Calculated properties

tetragonal NaLaSn₂O₆ [P4/mmm] was studied in HSEsol, where its theoretical band gap equals 3.25 eV.

Within GGA-PBEsol, monoclinic FeNi₂Te₄ [C2/m] is found to have a total magnetic moment per atom of 0.05 μ_B/atom.

tetragonal Nb₄Mn [I4/m] was studied in WC, where its density of states N(E) averaged over approximately E_F ± 0.2 eV equals 0.911 states/eV per atom.

rhombohedral LiBrF₆ [R3̄m] was studied in GGA-PBEsol, where its theoretical density equals 2.459 g/cm^3, its mean nearest-neighbor separation equals 1.919 Å, its length of lattice vector a equals 9.251 Å, its c equals 5.489 Å and its average Li-site bond length (12 nearest neighbors) equals 2.821 Å.

Within r²SCAN, monoclinic MgZnO₂ [Cm] ((001)-plane biaxial strain: +1.6%) is found to have an E(ε) − E(0) of 3.503 meV per atom and a mean in-plane stress (negative in compression) of 2.974 GPa.

PtTiMoS6 [P3m1] (on the lattice of PtSnMoS6) was studied in r2SCAN+rVV10, where its mean nearest-neighbor separation equals 2.431 Å and its average Ti-site bond length (6 nearest neighbors) equals 2.444 Å.

Within PET-OMAD-S (machine-learned potential), monoclinic Sn₇Ge₅ [Cm] is found to have a minimum optical phonon frequency ω_min at the Γ point (imaginary modes negative) of 24.21 1/cm.

Within GGA-PBEsol, rhombohedral Pt₂Ge₃Se₅ [R3̄m] (3 GPa) is found to have a theoretical band gap of 0.00 eV.